Calculated properties

| Compound | Symmetry | System | Functional | Remark | Result |
|---|---|---|---|---|---|
| Sr$_2$CaMgCu$_4$Sb$_4$ | C2/m | - | PBEsol | - | average DOS within approximately ±0.4 eV of the Fermi level 0.116 states/eV per atom |
| Cu12Zn3Sn | P4/mmm | at 8 GPa | MVS | doubtful: the run may have ended in a false, metastable or unconverged electronic or spin state | average DOS within approximately ±0.4 eV of the Fermi level 0.260 states/eV per atom |
| Co$_2$Ni$_9$As | P4/mmm | - | MGGAC | - | average DOS within approximately ±0.4 eV of the Fermi level 0.819 states/eV per atom; spin polarisation in the vicinity of the Fermi level -62.15 %; highest spin moment of any atom 2.102 μB |
| CoNiGa$_2$ | P4/mmm | ordered, space group P4/mmm, 33% unlike pairs | MVS | - | average DOS within approximately ±0.4 eV of the Fermi level 0.479 states/eV per atom |
| YAu$_3$As$_2$ | C2/m | - | PBEsol | - | average DOS within approximately ±0.4 eV of the Fermi level 0.222 states/eV per atom |
| D022-ordered CrNi$_3$ | - | - | HSE06 | - | average DOS within approximately ±0.4 eV of the Fermi level 0.427 states/eV per atom; spin polarisation in the vicinity of the Fermi level -32.53 %; highest spin moment of any atom 3.621 μB |
| pentaniobium trisilicide | I4/mcm | [100] axis strained uniaxially by +1.5% | r²SCAN | - | average DOS within approximately ±0.4 eV of the Fermi level 0.400 states/eV per atom; E$_{strain}$ 3.845 meV/atom; uniaxial stress σ (positive in tension) 5.025 GPa |
| Ba$_3$V$_2$O$_7$ | I4/mmm | spin-paired calculation | PBEsol | - | average DOS within approximately ±0.4 eV of the Fermi level 0.338 states/eV per atom |
| Au$_2$Zn$_2$F$_7$ | C2/m | - | HSE06 | doubtful: the average over energy may be far from the value at the Fermi level itself, and can even change the other way | average DOS within approximately ±0.4 eV of the Fermi level 0.238 states/eV per atom |
| Zr3MoSe2Te6 | P2/m | - | LDA | - | average DOS within approximately ±0.4 eV of the Fermi level 0.577 states/eV per atom |
| MnCuSn | Pnma | - | vdW-DF | - | average DOS within approximately ±0.4 eV of the Fermi level 0.598 states/eV per atom; spin polarisation in the vicinity of the Fermi level -51.84 %; highest spin moment of any atom 3.524 μB |
| MnSnSe4 | P2/m | spins 90° spiral | r2SCAN+rVV10 | - | average DOS within approximately ±0.4 eV of the Fermi level 0.225 states/eV per atom; highest spin moment of any atom 3.289 μB |
| Sc6AsP2Sb3 | C2/m | -0.5% biaxial strain in the (010) plane | r2SCAN+SOC | - | average DOS within approximately ±0.4 eV of the Fermi level 0.196 states/eV per atom |
| HfTiZr$_2$O$_2$ | P1 | - | HSE03 | - | average DOS within approximately ±0.4 eV of the Fermi level 0.273 states/eV per atom |
| Fe$_2$CoNiGe$_8$ | Immm | +1.6% (010) biaxial strain | AM05 | - | average DOS within approximately ±0.4 eV of the Fermi level 0.407 states/eV per atom; spin polarisation in the vicinity of the Fermi level 18.15 %; highest spin moment of any atom 0.665 μB |
| Nb2Hf2S7Te | Pm | - | r²SCAN | - | average DOS within approximately ±0.4 eV of the Fermi level 0.566 states/eV per atom |